[DFT (PBE)] ordered NiGe₀.₅Si₀.₅ (Pmn2₁), (010) surface plane, 10.7 Å film: surface energy = 1.62 J/m2
[r2SCAN meta-GGA] FePtPdNi (Pmmm) (remark: doubtful: it includes the strain energy of another functional's geometry): formation energy = -0.21 eV/atom
[DFT (PBE)] PtZnGa₈ (C222), (010) surface plane, 5.8 Å film: work function = 4.01 eV
[revPBE] B20 CoSi (P2₁3), (001) surface plane, 4.4 Å film (remark: doubtful: it includes the strain energy of another functional's geometry): surface energy = 1.71 J/m2
[r2SCAN+D3(BJ)] TaWS4 (P-3m1), As substituting for S (site 4 of 4), 12.5% As: density of states within about 0.4 eV of the Fermi level = 0.336 states/eV per atom
[DFT (PBE)] MgHg2 (I4/mmm), (101) surface, 10.5 Å film: work function = 4.16 eV
[DFT-LDA] CdI2-type PtO₂, point defect Cl_O, 1 in 18 (remark: doubtful: it includes the strain energy of another functional's geometry): substitution energy = 2.10 eV
[PBE+D3(BJ)] GaBAs₂ (R3m), point defect As_Ga[0], 28-atom cell, from the pure elements (remark: doubtful: it includes the strain energy of another functional's geometry): formation energy = 1.83 eV